At the r²SCAN level, Ta2Mo4C3N3 [No. 38] shows a mass per unit volume of 10.92 g/cm^3, a formation energy ΔEcp relative to the most competing phases of 7 meV per atom, an atomisation energy per atom of 6.95 eV/atom and a N(EF) of 0.13 per eV per atom.